First-principles data

| crystal | system | functional | remark | result |
|---|---|---|---|---|
| amorphous InGaZnO4 of low density (5.24 g/cm³) | O atom (of a hydroxyl; neighbours In at 2.17 Å (which has 6 O), In at 2.17 Å (6 O); H at 0.973 Å; 0.97 Å from the defect) at interstitial H (charge +1; as a hydroxyl; nearest metals In at 2.4 Å, In at 2.6 Å, Ga at 2.9 Å, Ga at 3.0 Å and Zn at 3.2 Å), 1 eV broadening, energy scale calibrated to ZnO's measured peak | r2SCAN with half a core hole | not checked against measurements; a learned potential made the glass | O K-edge absorption intensity at the top of peak 1 of 3 (as a cross section) 0.90 Mb; peak absorption cross section at the oxygen K edge (2nd peak out of 3) 1.17 Mb; photoabsorption cross-section σ at the 3rd of 3 O K-edge peaks 0.98 Mb |
| amorphous Ga-Zn mixed oxide with a molar Ga-to-Zn ratio of 1:5 | O atom (neighbours Ga at 1.85 Å (which has 4 O), Zn at 1.95 Å (4 O), Zn at 1.98 Å (4 O), Zn at 2.29 Å (5 O)), defect-free, quenched sample 6, 1 eV broadening, energy scale calibrated to ZnO's measured peak | r2SCAN with half a core hole | not checked against measurements; a learned potential made the glass | O K-edge absorption intensity at the top of peak 1 of 2 (as a cross section) 1.10 Mb; peak absorption cross section at the oxygen K edge (2nd peak out of 2) 1.42 Mb |
| amorphous In-Ga mixed oxide with a molar In-to-Ga ratio of 2:1 | O atom (neighbours In at 2.02 Å (which has 6 O), In at 2.07 Å (5 O), In at 2.14 Å (6 O)), defect-free, quenched sample 2, 1 eV broadening, energy scale calibrated to ZnO's measured peak | r2SCAN with a full core hole | not checked against measurements; a learned potential made the glass | O K-edge absorption intensity at the top of peak 1 of 3 (as a cross section) 1.26 Mb; peak absorption cross section at the oxygen K edge (2nd peak out of 3) 0.70 Mb; photoabsorption cross-section σ at the 3rd of 3 O K-edge peaks 0.63 Mb |